DFT results

Formula, System, Theory, Remark, Result
sigma-9 (221)[1-10] symmetric tilt grain boundary in bcc Mo containing Hf, "most stable site, one solute atom per 0.89 nm²", DFT-r2SCAN, -, shortest Hf-Mo distance from the solute 2.79 Å; Bader charge of the Hf solute 1.37 e; Voronoi volume of the Hf solute 19.8 Å³
Ni(CO)4 adsorbed on the Si-terminated NiSi2(111) surface pre-covered by 5.2 H nm⁻², 1.15 nm² cell, RPBE//rev-vdW-DF2, the same calculation in rev-vdW-DF2 missed its lab check on clean surfaces; an adsorbed state may be short-lived, adsorption energy (negative if bound) 0.19 eV; change in adsorption energy from the clean surface (positive if weaker) -0.01 eV